{"compound": "O-vacancy defect with NH added, near the a-SiO2/a-InGaZnO4 heterointerface", "system": "3.3 Å into the a-InGaZnO4 from interface 1", "method": "DFT-r2SCAN", "remark": "one site in one model; shallow levels aren't counted; the passivant doesn't stay bonded at the defect; includes a wider rearrangement of the stack", "stable charge with the Fermi level at the VBM of amorphous InGaZnO4 [e]": 4, "stable charge with the Fermi level at the CBM of amorphous InGaZnO4 [e]": 0.00}
{"compound": "N_O-F complex near the a-Al2O3/a-InGaZnO4 interface", "system": "6.5 Å into the a-InGaZnO4 from interface 1", "method": "DFT-HSE06", "remark": "one site in one model; shallow levels aren't counted; includes a wider rearrangement of the stack; its depth differs with its charge", "stable charge with the Fermi level at the VBM of amorphous InGaZnO4 [e]": 4, "stable charge with the Fermi level at the CBM of amorphous InGaZnO4 [e]": -2}